Simulation summary

## LiAlSnPbO6 in R3, #146
AM05 results
ΔH_f: -1.8 eV/atom

## Sc6PtAl2 in P-62m, #189
DFT-PBEsol results
ΔH_f: -0.5 eV/atom

## ZrZn in Pm-3m
WC results
ΔH_f: -0.3 eV/atom

## ScV2N3 in Immm, #71
DFT-PBEsol results
ΔH_f: -1.4 eV/atom